First-principles data

According to r2SCAN, Pb2MnB2O6 (space group P2_1/c, No. 14) has a largest spin moment on one atom of 4.520 μB.

According to MACE-MPA-0 (machine-learned potential), ZrHf3Si4 (space group Cmc21) (Cmc21 order with 50% unlike pairs) has an energy of formation of -0.9 eV per atom.

According to PBE, MnRhPdSn (space group F-43m, No. 216) (pressure: 15 GPa) has a volume of 15 Å³ per atom.

At the PBE level, Hf2ZrSnO8 (space group Cmmm, No. 65) (pressure: 6 GPa) shows a volume of 12 Å³ per atom.

At the PBE level, a sheet of VSnSe4 (+1.6% biaxial strain in its plane) (remark: doubtful) shows a spin polarisation near the Fermi level of 57.83 % and a largest spin moment on one atom of 0.871 μB.

According to PW91, B2 TiCu (space group Pm-3m) has a net moment of 0.4 μB per atom.

According to PBE+D3(BJ), NiIrCl6 (space group C2) (-4.5% uniaxial strain along [100], other dimensions held) has a mean distance to the nearest neighbour of 2.313 Å, a shortest distance from Cl to its first shell of neighbours of 2.297 Å and a longest distance from Cl to its first shell of neighbours of 2.338 Å.

At the PET-OMat-S (machine-learned potential) level, Na2Al2SiPb (space group P4mm, No. 99) (remark: without LO-TO splitting) shows a top optical phonon of 309 cm⁻¹.

According to PBE, Na2AgBi3S6 (space group C2/m, No. 12) (+0.5% biaxial strain parallel to (001)) has a longest distance from Na to its first shell of neighbours of 2.960 Å and a strain normal to the (001) plane of -0.558 %.

At the PBEsol level, ordered Nb0.5Ta0.5Al3 (space group C2/m, No. 12) shows a computed band gap of 0.0 eV.

According to PBEsol, PdNiGe2 (space group P2_1/m, No. 11) (uniaxial strain ∥ [010]: -0.75%) has a lattice constant a of 5.536 Å, a lattice constant b of 3.483 Å, a lattice constant c of 6.013 Å, a density of 8.892 g/cm³, a mean distance to the nearest neighbour of 2.387 Å and a shortest distance from Pd to its first shell of neighbours of 2.488 Å.

According to PET-MAD-S 1.6 (machine-learned potential), ordered PbGe0.5Sn0.5 (space group R3m, No. 160) has a volume of 35 Å³ per atom.